DFT results

Q: What does DFT (r2SCAN) give for trigonal Cs2AlF6 in #164 (at 15 GPa)?
A: The stiffness matrix element C33 is 122.9 GPa, the stiffness matrix element C44 is 36.90 GPa, the ν_VRH is 0.386, the longitudinal wave speed cL in a polycrystal is 4.890 km s⁻¹, the polycrystalline transverse sound velocity is 2.105 km s⁻¹ and the Debye temperature (elastic) is 298.6 K.

Q: What does DFT-PBEsol give for trigonal ordered Ga0.75Al0.25P0.25As0.75 in #156?
A: The stiffness matrix element C33 is 160.4 GPa, the stiffness matrix element C44 is 34.83 GPa, the ν_VRH is 0.253, the hardness (Vickers, empirical estimate) is 6.529 GPa, the longitudinal wave speed cL in a polycrystal is 5.321 km s⁻¹ and the polycrystalline transverse sound velocity is 3.058 km s⁻¹.

Q: What does DFT (r2SCAN) give for tetragonal Y5Cu4Al in #123 (on the lattice of Sc5Cu4Al)?
A: The stiffness matrix element C33 is 194.1 GPa, the stiffness matrix element C44 is 72.11 GPa, the ν_VRH is 0.342, the longitudinal wave speed cL in a polycrystal is 5.637 km s⁻¹, the polycrystalline transverse sound velocity is 2.761 km s⁻¹ and the Debye temperature (elastic) is 355.9 K.

Q: What does DFT-PBEsol give for rhombohedral Sc4PtNi2Sn in #166 (on the lattice of Sc4PtNi2Ga)?
A: The stiffness matrix element C33 is 218.9 GPa, the stiffness matrix element C44 is 35.14 GPa, the ν_VRH is 0.373, the longitudinal wave speed cL in a polycrystal is 5.030 km s⁻¹, the polycrystalline transverse sound velocity is 2.264 km s⁻¹ and the Debye temperature (elastic) is 298.2 K.

Task: estimate the DFT-PBEsol result for ScCrIr6 in P4/mmm.
Answer: stiffness matrix element C33 486.1 GPa, stiffness matrix element C44 251.8 GPa, ν_VRH 0.253, longitudinal wave speed cL in a polycrystal 5.490 km s⁻¹, polycrystalline transverse sound velocity 3.157 km s⁻¹ and Debye temperature (elastic) 432.2 K

Q: What does DFT-PBEsol give for Mg2Co2Si in P4/mbm?
A: The stiffness matrix element C33 is 187.6 GPa, the stiffness matrix element C44 is 56.83 GPa, the ν_VRH is 0.282, the longitudinal wave speed cL in a polycrystal is 6.598 km s⁻¹, the polycrystalline transverse sound velocity is 3.634 km s⁻¹ and the Debye temperature (elastic) is 501.3 K.

Q: What does DFT-PBEsol give for rhombohedral Sc2Rh4ZnPb in #166?
A: The stiffness matrix element C33 is 277.0 GPa, the stiffness matrix element C44 is 66.45 GPa, the ν_VRH is 0.311, the longitudinal wave speed cL in a polycrystal is 5.080 km s⁻¹, the polycrystalline transverse sound velocity is 2.659 km s⁻¹ and the Debye temperature (elastic) is 354.2 K.

Q: What does DFT-PBEsol give for tetragonal NbRu2Al3 in #123?
A: The stiffness matrix element C33 is 263.5 GPa, the stiffness matrix element C44 is 125.8 GPa, the ν_VRH is 0.269, the longitudinal wave speed cL in a polycrystal is 6.689 km s⁻¹, the polycrystalline transverse sound velocity is 3.760 km s⁻¹ and the Debye temperature (elastic) is 513.8 K.

Task: estimate the DFT-PBEsol result for rhombohedral Sc4PtNi2Ga in #166.
Answer: stiffness matrix element C33 190.0 GPa, stiffness matrix element C44 40.29 GPa, ν_VRH 0.330, longitudinal wave speed cL in a polycrystal 5.032 km s⁻¹, polycrystalline transverse sound velocity 2.537 km s⁻¹ and Debye temperature (elastic) 332.1 K

Q: What does DFT-PBEsol give for tetragonal Hf2OsPdP2 in #115?
A: The stiffness matrix element C33 is 214.4 GPa, the stiffness matrix element C44 is 64.09 GPa, the ν_VRH is 0.364, the longitudinal wave speed cL in a polycrystal is 4.643 km s⁻¹, the polycrystalline transverse sound velocity is 2.144 km s⁻¹ and the Debye temperature (elastic) is 276.8 K.

Q: What does DFT-PBEsol give for trigonal ZnHfF6 in #163?
A: The stiffness matrix element C33 is 84.18 GPa, the stiffness matrix element C44 is 38.35 GPa, the ν_VRH is 0.101, the longitudinal wave speed cL in a polycrystal is 3.359 km s⁻¹, the polycrystalline transverse sound velocity is 2.238 km s⁻¹ and the Debye temperature (elastic) is 302.7 K.

Q: What does DFT (r2SCAN) give for K2CuCoH6 in P-3m1?
A: The stiffness matrix element C33 is 169.3 GPa, the stiffness matrix element C44 is 7.01 GPa, the ν_VRH is 0.265, the longitudinal wave speed cL in a polycrystal is 4.430 km s⁻¹, the polycrystalline transverse sound velocity is 2.505 km s⁻¹ and the Debye temperature (elastic) is 357.0 K.

Q: What does hybrid DFT (HSE06) give for Ba2RuCdN in P4/mmm (on the lattice of Ba2RuZnN)?
A: The stiffness matrix element C33 is 286.9 GPa, the stiffness matrix element C44 is 24.94 GPa, the ν_VRH is 0.293, the longitudinal wave speed cL in a polycrystal is 4.030 km s⁻¹, the polycrystalline transverse sound velocity is 2.181 km s⁻¹ and the Debye temperature (elastic) is 247.4 K.

Task: estimate the DFT-PBEsol result for Sc3SnO2 in P63/mmc (on the lattice of Sc3SnN2).
Answer: stiffness matrix element C33 205.7 GPa, stiffness matrix element C44 80.45 GPa, ν_VRH 0.241, longitudinal wave speed cL in a polycrystal 6.382 km s⁻¹, polycrystalline transverse sound velocity 3.729 km s⁻¹ and Debye temperature (elastic) 503.1 K

Q: What does DFT (r2SCAN) give for tetragonal Ti7Sn in #139 (on the lattice of V7Sn)?
A: The stiffness matrix element C33 is 263.6 GPa, the stiffness matrix element C44 is 76.12 GPa, the ν_VRH is 0.418, the longitudinal wave speed cL in a polycrystal is 5.737 km s⁻¹, the polycrystalline transverse sound velocity is 2.156 km s⁻¹ and the Debye temperature (elastic) is 300.7 K.

Task: estimate the DFT-PBEsol result for tetragonal Cs2NaSbO4 in #82.
Answer: stiffness matrix element C33 28.96 GPa, stiffness matrix element C44 3.95 GPa, ν_VRH 0.398, longitudinal wave speed cL in a polycrystal 2.974 km s⁻¹, polycrystalline transverse sound velocity 1.222 km s⁻¹ and Debye temperature (elastic) 148.3 K

Q: What does DFT-PBEsol give for trigonal Ta3WTi2C6 in #164?
A: The stiffness matrix element C33 is 560.9 GPa, the stiffness matrix element C44 is 253.7 GPa, the ν_VRH is 0.220, the longitudinal wave speed cL in a polycrystal is 7.232 km s⁻¹, the polycrystalline transverse sound velocity is 4.333 km s⁻¹ and the Debye temperature (elastic) is 651.9 K.

Q: What does DFT (r2SCAN) give for tetragonal SrAg2S2 in #139?
A: The stiffness matrix element C33 is 114.5 GPa, the stiffness matrix element C44 is 6.31 GPa, the ν_VRH is 0.376, the longitudinal wave speed cL in a polycrystal is 3.943 km s⁻¹, the polycrystalline transverse sound velocity is 1.758 km s⁻¹ and the Debye temperature (elastic) is 212.4 K.

Task: estimate the PBEsol+D3(BJ) result for trigonal silicon(IV) selenide in #164.
Answer: stiffness matrix element C33 55.95 GPa, stiffness matrix element C44 18.61 GPa and ν_VRH 0.225

Task: estimate the DFT (LDA) result for RbBe4As3 in P4/mmm (on the lattice of CsBe4As3).
Answer: stiffness matrix element C33 66.30 GPa, stiffness matrix element C44 23.43 GPa, ν_VRH 0.212, longitudinal wave speed cL in a polycrystal 4.564 km s⁻¹, polycrystalline transverse sound velocity 2.760 km s⁻¹ and Debye temperature (elastic) 348.3 K

Q: What does DFT-PBEsol give for rhombohedral Li3WO3H3 in #146?
A: The stiffness matrix element C33 is 71.07 GPa, the stiffness matrix element C44 is 16.02 GPa, the ν_VRH is 0.290, the longitudinal wave speed cL in a polycrystal is 4.366 km s⁻¹, the polycrystalline transverse sound velocity is 2.374 km s⁻¹ and the Debye temperature (elastic) is 367.1 K.

Q: What does DFT (r2SCAN) give for tetragonal Ni2CoAl3 in #123?
A: The stiffness matrix element C33 is 243.0 GPa, the stiffness matrix element C44 is 143.1 GPa, the ν_VRH is 0.278, the longitudinal wave speed cL in a polycrystal is 7.179 km s⁻¹, the polycrystalline transverse sound velocity is 3.981 km s⁻¹ and the Debye temperature (elastic) is 583.8 K.

Q: What does DFT-PBEsol give for tetragonal ordered TiVSi2As1.5P0.5 in #107?
A: The stiffness matrix element C33 is 324.9 GPa, the stiffness matrix element C44 is 107.4 GPa, the ν_VRH is 0.195, the longitudinal wave speed cL in a polycrystal is 7.540 km s⁻¹, the polycrystalline transverse sound velocity is 4.641 km s⁻¹ and the Debye temperature (elastic) is 626.7 K.

Q: What does DFT-PBEsol give for tetragonal MgAg2SiSe4 in #121?
A: The stiffness matrix element C33 is 70.29 GPa, the stiffness matrix element C44 is 19.72 GPa, the ν_VRH is 0.381, the longitudinal wave speed cL in a polycrystal is 3.942 km s⁻¹, the polycrystalline transverse sound velocity is 1.726 km s⁻¹ and the Debye temperature (elastic) is 199.5 K.

Q: What does DFT (r2SCAN) give for trigonal Cd2ZnS3 in #156?
A: The stiffness matrix element C33 is 118.2 GPa, the stiffness matrix element C44 is 16.82 GPa, the ν_VRH is 0.358, the longitudinal wave speed cL in a polycrystal is 4.484 km s⁻¹, the polycrystalline transverse sound velocity is 2.111 km s⁻¹ and the Debye temperature (elastic) is 247.7 K.

Q: What does r2SCAN+rVV10 give for trigonal Hf2TaSnS8 in #156?
A: The stiffness matrix element C33 is 36.86 GPa, the stiffness matrix element C44 is 10.87 GPa and the ν_VRH is 0.225.

Task: estimate the DFT (r2SCAN) result for rhombohedral YCo2NiGa4 in #166.
Answer: stiffness matrix element C33 172.7 GPa, stiffness matrix element C44 60.42 GPa, ν_VRH 0.295, longitudinal wave speed cL in a polycrystal 5.129 km s⁻¹, polycrystalline transverse sound velocity 2.765 km s⁻¹ and Debye temperature (elastic) 373.8 K

Task: estimate the DFT-PBEsol result for tetragonal Mo8Cr in #139.
Answer: stiffness matrix element C33 483.9 GPa, stiffness matrix element C44 102.7 GPa, ν_VRH 0.308, longitudinal wave speed cL in a polycrystal 6.593 km s⁻¹, polycrystalline transverse sound velocity 3.470 km s⁻¹ and Debye temperature (elastic) 469.5 K

Q: What does DFT (r2SCAN) give for CsK5As2 in P3m1?
A: The stiffness matrix element C33 is 27.68 GPa, the stiffness matrix element C44 is 4.76 GPa, the ν_VRH is 0.307, the longitudinal wave speed cL in a polycrystal is 2.965 km s⁻¹, the polycrystalline transverse sound velocity is 1.563 km s⁻¹ and the Debye temperature (elastic) is 153.2 K.

Task: estimate the DFT (r2SCAN) result for hexagonal Co2B3 in #194.
Answer: stiffness matrix element C33 627.5 GPa, stiffness matrix element C44 205.4 GPa, ν_VRH 0.321, longitudinal wave speed cL in a polycrystal 8.226 km s⁻¹, polycrystalline transverse sound velocity 4.221 km s⁻¹ and Debye temperature (elastic) 705.6 K

Task: estimate the PBEsol+D3(BJ) result for rhombohedral RbZn4P3 in #166.
Answer: stiffness matrix element C33 108.2 GPa, stiffness matrix element C44 34.21 GPa, ν_VRH 0.238, longitudinal wave speed cL in a polycrystal 4.936 km s⁻¹, polycrystalline transverse sound velocity 2.893 km s⁻¹ and Debye temperature (elastic) 356.0 K

Task: estimate the DFT-PBEsol result for tetragonal LiAgMoO4 in #82.
Answer: stiffness matrix element C33 62.05 GPa, stiffness matrix element C44 13.52 GPa, ν_VRH 0.384, longitudinal wave speed cL in a polycrystal 3.517 km s⁻¹, polycrystalline transverse sound velocity 1.527 km s⁻¹ and Debye temperature (elastic) 206.5 K